Simulation summary

At the HSE06 on r²SCAN geometries level, BeTe [F-43m] ([110] tensile deformation with full transverse and shear relaxation) (remark: the same calculation in r2SCAN missed its lab check) shows an ideal tensile strength (estimated at r2SCAN's peak strain) of 12.3 GPa.

According to HSE06, near-interface V_Ge in a SiO2/Si0.5Ge0.5(001) stack (Si0.5Ge0.5 strained to the Si lattice) (9.0 Å into Si0.5Ge0.5 from interface no. 2, site having 2 Ge and 2 Si atoms as bonding partners) (remark: one site in one model; a nearby site is lower; a lower state of another sort isn't counted; not converged with the cell's size; this method missed its lab check) has a vertical level above valence band of Si0.5Ge0.5 (charge 0 to -1) of 0.35 eV, a relaxation energy after the vertical transition (charge 0 to -1) of 0.16 eV, a vertical level above valence band of Si0.5Ge0.5 (charge -1 to 0) of 0.03 eV, a relaxation energy after the vertical transition (charge -1 to 0) of 0.16 eV and a mass-weighted displacement ΔQ between the charge states (0/-1) of 2.5 amu^½ Å.

According to r²SCAN molecular dynamics, the recoil ejection of SiI from the surface of Si(100)-(2×1), with one H on each dimer atom, then modified (H replaced by I: 1.7 per nm²) (kick along the outward normal to the group SiI as a whole, which has 3 Si-Si bonds to the surface and whose Si lies 2.28 Å below the highest atom, 1.18 nm² cell at 0 K, one trajectory after a recoil of 31.24 eV, the departing fragment being the kicked atoms with any ligands that hung on them, less any that have broken away) has a magnetic moment within the departing fragment's atomic spheres (at 62.64 fs) of 0.00 μB and a magnetic moment within the departing fragment's atomic spheres (at 72.18 fs) of 0.00 μB.

At the r²SCAN+rVV10//rev-vdW-DF2 level, Ir(C2H4)2Cp adsorbed on Ir(211) precovered with 7.7 O per nm² (lateral cell area: 1.82 nm²) (remark: the same calculation in rev-vdW-DF2 missed its lab check on clean surfaces; it binds differently on the clean surface) shows a change in adsorption energy from the clean surface (positive if weaker) of 3.30 eV.

According to HSE06 on r²SCAN geometries, an O atom (bonded to 1 In and 2 Ga; 2.53 Å from the defect) at an O vacancy (charge +2; the missing O was bonded to 2 In and 1 Ga; nearest metals In at 1.7 Å, Ga at 2.1 Å, In at 2.5 Å, Ga at 2.8 Å and Zn at 3.0 Å) in amorphous In-Ga-Zn oxide (In:Ga:Zn = 2:3:1) (remark: such values missed their lab check; a learned potential made the glass; includes a lasting rearrangement of the glass) has a quadrupole coupling C_Q of ¹⁷O of 6.98 MHz.

At the rev-vdW-DF2 level, a bilayer of GaSe-type GaInS2 (S-In-Ga-S from the bottom) on PtSe2 in AbC AbbA stacking (sites labeled bottom to top, uppercase for anions and lowercase for cations, strained to the same lattice parameter) (remark: not checked against measurements; sensitive to the choice of valence shells) shows an interlayer spacing between the facing atomic planes of 2.897 Å.

At the PBEsol ΔSCF on HSE06 geometries level, an As atom (bonded to 1 Al at 2.43 Å and 3 Ga at 2.45 to 2.48 Å; 4.1 Å from the defect's centre; 4.9 Å into the Al0.25Ga0.75As from the interface) at Ga on As's site (charge -1; spin moment 1 μB; 4.9 Å into the Al0.25Ga0.75As from the interface) in a stack of Al0.25Ga0.75As coherently grown on (001)-oriented GaAs (remark: atoms' shifts narrowly missed their lab check; one small model of the interface; the alloy is an ordered stand-in; the mean of any spin-split line; not converged with the cell's size; includes this model's interface dipole) shows a core-level As 3d binding-energy shift (relative to the mean line inside the GaAs without the defect) of -0.35 eV.

According to RPBE on r²SCAN geometries, La diffusion via vacancies in NiSi [Pnma] (replacing silicon, paired with a silicon vacancy, b the shortest and c the longest axis) (remark: the same calculation in r2SCAN missed its lab check; may not be converged with the cell's size; an upper bound) has an activation energy of diffusion at a fixed vacancy concentration of -0.34 eV.

At the transition-state theory on r²SCAN+rVV10 level, the reaction Si-N + HCl → Si-Cl + H-N of one molecule with one Si-N bond in Hf2Si2O5N2 (amorphous) (one 1.75 Å Si-N bond singled out for a low TS, attacked Si center bearing 2 O and 2 N, outgoing N attached to 3 Si with its other bonds 110° and 120° from the one that breaks) (remark: not checked against measurements; a learned potential made the glass; other bonds change too; may be several orders of magnitude too high; the search is unsure in glasses with a metal; includes the molecule's move from another atom, where it may react more easily; the attacked bond doesn't fully break; a higher saddle may lie on the way; no tunnelling or back reaction) shows a log10 of the rate constant in s⁻¹ (once the molecule is beside the bond, 25 °C) of 5.3.

According to r²SCAN+rVV10, one Ar atom in ZrSiO4 (amorphous) (at rest in the deepest energy well of a single cell, centered 1.95 Å from the closest atom of the undisturbed matrix, with a closest contact of 2.77 Å between Ar and O) (remark: a learned potential made the glass; bonds of the glass change) has a Bader charge of Ar of -0.01 e, a largest displacement of an atom of the glass of 1.65 Å, a strain energy of the glass of 0.34 eV and a strain energy that stays once the gas is removed of 0.24 eV.

At the r²SCAN on HSE06 geometries level, a Pt_Zr center in monoclinic ZrO2 [P2_1/c] (charge +2, spin 1, about C1 symmetry, nucleus: Zr with 7 O at 2.06 to 2.26 Å, 4.33 Å from the atom with the most spin) (remark: hardly checked against measurements for such a metal; a lower, rearranged state exists; the isotropic part lacks core polarization; in a test radical the isotropic part was over 25% off the all-electron value) shows an axial ⁹¹Zr hyperfine coupling b (A∥ = a + 2b) of -1.07 MHz.

According to r2SCAN, an extra Zn atom in amorphous Y2O3 (charge +2, mean over cells) (remark: a learned potential made the glass) has a Bader charge of Zn (at the start of migration) of 1.23 e, a net spin moment (at the start of migration) of 0.0 μB, a distance from Zn to its nearest atom (at the start of migration) of 1.88 Å and a strain energy of the glass (at the start of migration) of 1.06 eV.